First-principles data

gas-phase EI fragmentation pathway OsBr3 + e⁻ → OsBr2 + Br⁺ + 2e⁻ by PBE0-D3(BJ)//ωB97X-D3(BJ) (remark: not checked against measurements) -> thermochemical threshold at 0 K 14.50 eV
carbon substituted for silicon at the (112)[1-10] symmetrical tilt grain boundary in C11b-structured WSi2, one solute atom per 0.82 nm² by RPBE (remark: not checked against measurements) -> Δ(2γ_int) per solute atom in the Rice-Wang model, solute at its most stable site on either fracture surface (negative = embrittling) 0.76 eV